First-principles data

## monoclinic CoNiCu2 (space group #10), Cu-site Zn (Zn(Cu)) (next to 2 Co, 6 Cu and 4 Ni), 12.5% Zn-doped
GGA-PBEsol results
unit-cell parameter a: 4.313 Å
lattice parameter b: 2.460 Å
unit-cell parameter c: 4.366 Å
doped-site bond distance d_avg, averaged over the 12 nearest neighbours: 2.496 Å
change in average atomic volume: 0.681 %

## LiNbO3-type zinc metagermanate, Zn-site Ni (Ni(Zn)), substituted fraction x = 1/8
r²SCAN results
unit-cell parameter a: 5.011 Å
unit-cell parameter c: 13.07 Å
doped-site bond distance d_avg, averaged over the 3 nearest neighbours: 2.026 Å
change in average atomic volume: -0.024 %

## YPd4P2 (space group P42/mnm)
r²SCAN results
unit-cell parameter a: 7.669 Å
unit-cell parameter c: 3.806 Å

## monoclinic ordered Hg0.25Zn0.75S0.75Te0.25 (space group #8), Hg-site Cd (Cd(Hg)), substituted fraction x = 1/4
r²SCAN results
unit-cell parameter a: 15.04 Å
lattice parameter b: 3.990 Å
unit-cell parameter c: 6.937 Å
doped-site bond distance d_avg, averaged over the 4 nearest neighbours: 2.608 Å
change in average atomic volume: -0.079 %

## trigonal Fe2Co3Pd3 (space group #156), Pd-site Li (Li(Pd)) (next to 6 Co and 6 Pd), 16.7% Li-doped
GGA-PBEsol results
unit-cell parameter a: 2.626 Å
unit-cell parameter c: 16.56 Å
doped-site bond distance d_avg, averaged over the 12 nearest neighbours: 2.633 Å
change in average atomic volume: -0.743 %

## chalcopyrite AgGaS2 (space group I-42d), Pd substituting for Ag, 12.5% Pd
HSE results
unit-cell parameter a: 5.779 Å
unit-cell parameter c: 10.34 Å
doped-site bond distance d_avg, averaged over the 4 nearest neighbours: 2.475 Å
change in average atomic volume: -0.899 %

## rhombohedral KGdS2 (space group #166), S-site N (N(S)), 7.14% N-doped
GGA-PBEsol results
unit-cell parameter a: 3.999 Å
unit-cell parameter c: 21.77 Å
change in average atomic volume: -1.842 %

## Na2LaBiTe4 (space group P2/m), Zr substituting for La, 1 in 4
r²SCAN results
unit-cell parameter a: 7.861 Å
lattice parameter b: 4.522 Å
unit-cell parameter c: 7.954 Å
doped-site bond distance d_avg, averaged over the 6 nearest neighbours: 2.999 Å
change in average atomic volume: -1.890 %

## rhombohedral Sc3InO6 (space group #148), Sc-site Y (Y(Sc)) (site 1 of 2), substituted fraction x = 1/12
r²SCAN results
unit-cell parameter a: 5.466 Å
unit-cell parameter c: 15.09 Å
doped-site bond distance d_avg, averaged over the 6 nearest neighbours: 2.233 Å
change in average atomic volume: 1.687 %

## hexagonal gadolinium indate, In-site Cd (Cd(In)), substituted fraction x = 1/6
GGA-PBEsol results
unit-cell parameter a: 6.342 Å
unit-cell parameter c: 12.28 Å
doped-site bond distance d_avg, averaged over the 5 nearest neighbours: 2.189 Å
change in average atomic volume: 0.161 %

## monoclinic PbSn5Te6 (space group #12), Te-site I (I(Te)) (site 1 of 2), substituted fraction x = 1/18
r²SCAN results
remark: doubtful: the cells may differ in a second way, such as a distortion that only some of them made, so their differences needn't come from the stated change
unit-cell parameter a: 7.771 Å
lattice parameter b: 13.62 Å
unit-cell parameter c: 8.190 Å
doped-site bond distance d_avg, averaged over the 6 nearest neighbours: 3.412 Å
change in average atomic volume: 3.359 %

## hexagonal magnesium boron nitride, N-site Se (Se(N)) (5-fold site), substituted fraction x = 1/24
r²SCAN results
unit-cell parameter a: 3.597 Å
unit-cell parameter c: 16.05 Å
doped-site bond distance d_avg, averaged over the 5 nearest neighbours: 2.431 Å
change in average atomic volume: 3.915 %

## tetragonal V2Mn3Al (space group #123)
GGA-PBEsol results
unit-cell parameter a: 2.865 Å
unit-cell parameter c: 8.573 Å

## rhombohedral ZrSn2Se6 (space group #148)
HSE06+D3 results
unit-cell parameter a: 6.612 Å
unit-cell parameter c: 19.22 Å
density ρ: 5.494 g/cm3
nearest-neighbor distance averaged over all atoms: 2.699 Å
mean interlayer distance: 6.407 Å

## monoclinic GaS (gallium(II) sulfide) (space group #12)
r2SCAN+D3(BJ) results
unit-cell parameter a: 6.211 Å
lattice parameter b: 3.586 Å
unit-cell parameter c: 7.997 Å
density ρ: 3.932 g/cm3
nearest-neighbor distance averaged over all atoms: 2.329 Å
average nearest-neighbor distance around Ga (CN = 4): 2.354 Å
experimental value: GaS (P63/mmc): density 3.91 g/cm³

## trigonal LaPdZn (space group #157)
r²SCAN results
unit-cell parameter a: 7.477 Å
unit-cell parameter c: 4.050 Å

## MgB₇ (space group Imma, no. 74), Zn-on-B substitution (site 1 of 5), on 1 of 28 sublattice sites
r²SCAN results
unit-cell parameter a: 6.021 Å
lattice parameter b: 10.56 Å
unit-cell parameter c: 8.174 Å
doped-site bond distance d_avg, averaged over the 6 nearest neighbours: 2.076 Å
change in average atomic volume: 3.137 %

## ordered MoS0.5SeTe0.5, S-site Cl (Cl(S)) in a sheet, substituted fraction x = 1/6
r²SCAN results
unit-cell parameter a: 3.357 Å
lattice parameter b: 5.798 Å
out-of-plane distance between the outermost atoms: 3.575 Å
doped-site bond distance d_avg, averaged over the 3 nearest neighbours: 2.485 Å
relative change in area per atom: 1.040 %

## triclinic Pb7S5Se2 (space group #2), Pb-site Al (Al(Pb)) (site 1 of 4), substituted fraction x = 1/14
r²SCAN results
unit-cell parameter a: 4.240 Å
lattice parameter b: 9.518 Å
unit-cell parameter c: 10.46 Å
doped-site bond distance d_avg, averaged over the 6 nearest neighbours: 2.760 Å
change in average atomic volume: -0.688 %

## rhombohedral V3Cr4 (space group #148), Cr-site Ti (Ti(Cr)) (next to 8 Cr), substituted fraction x = 1/16
r²SCAN results
unit-cell parameter a: 10.85 Å
unit-cell parameter c: 5.022 Å
doped-site bond distance d_avg, averaged over the 8 nearest neighbours: 2.557 Å
change in average atomic volume: 1.444 %

## tetragonal ordered Mg0.5Cd0.25Hg0.25Se (space group #121), Se-site Bi (Bi(Se)), substituted fraction x = 1/16
r²SCAN results
unit-cell parameter a: 6.064 Å
unit-cell parameter c: 12.27 Å
doped-site bond distance d_avg, averaged over the 4 nearest neighbours: 2.825 Å
change in average atomic volume: 1.863 %

## Sc13Cu12BO26 (space group R-3)
r²SCAN results
unit-cell parameter a: 11.69 Å
unit-cell parameter c: 16.82 Å

## TiNbPd2Si2 (space group Pmn21), As substituting for Si (next to 2 Nb, 4 Pd and 3 Ti), 12.5% As
r²SCAN results
unit-cell parameter a: 3.781 Å
lattice parameter b: 6.412 Å
unit-cell parameter c: 7.427 Å
doped-site bond distance d_avg, averaged over the 9 nearest neighbours: 2.621 Å
change in average atomic volume: 0.774 %

## anti-bixbyite magnesium nitride, Mg-site In (In(Mg)), substituted fraction x = 1/24
r²SCAN results
unit-cell parameter a: 9.979 Å
doped-site bond distance d_avg, averaged over the 4 nearest neighbours: 2.245 Å
change in average atomic volume: 1.878 %

## Na6CdGe2 (space group C2/m)
r²SCAN results
unit-cell parameter a: 10.04 Å
lattice parameter b: 5.191 Å
unit-cell parameter c: 9.166 Å

## monoclinic SnMoSe3Te (space group #6)
r2SCAN+rVV10 results
unit-cell parameter a: 6.643 Å
lattice parameter b: 3.551 Å
unit-cell parameter c: 6.732 Å
density ρ: 6.428 g/cm3
nearest-neighbor distance averaged over all atoms: 2.610 Å
lattice angle β of the conventional cell: 109.6 deg

## orthorhombic Hf3MnN (space group #63)
r²SCAN results
unit-cell parameter a: 3.260 Å
lattice parameter b: 11.20 Å
unit-cell parameter c: 8.497 Å

## monoclinic Rb2OsF2Br4 (space group #12), Os-site Ta (Ta(Os)), substituted fraction x = 1/4
r²SCAN results
unit-cell parameter a: 11.99 Å
lattice parameter b: 7.560 Å
unit-cell parameter c: 7.446 Å
doped-site bond distance d_avg, averaged over the 2 nearest neighbours: 1.908 Å
change in average atomic volume: 0.783 %

## monoclinic Ba2P7I (space group #11), P-site Se (Se(P)) (site 5 of 5), substituted fraction x = 1/28
HSE results
unit-cell parameter a: 6.388 Å
lattice parameter b: 7.013 Å
unit-cell parameter c: 12.22 Å
doped-site bond distance d_avg, averaged over the 3 nearest neighbours: 2.637 Å
change in average atomic volume: 0.372 %

## orthorhombic ordered In0.4Ga0.2Al0.4N (space group #22)
HSE results
unit-cell parameter a: 4.627 Å
lattice parameter b: 4.626 Å
unit-cell parameter c: 23.26 Å
density ρ: 5.647 g/cm3
nearest-neighbor distance averaged over all atoms: 1.983 Å
average nearest-neighbor distance around In (CN = 4): 2.127 Å

## trigonal TiV3In2C2 (space group #156)
r²SCAN results
unit-cell parameter a: 3.026 Å
unit-cell parameter c: 13.74 Å

## Nb2TiSiC4 (space group P3m1)
r²SCAN results
unit-cell parameter a: 3.334 Å
unit-cell parameter c: 10.74 Å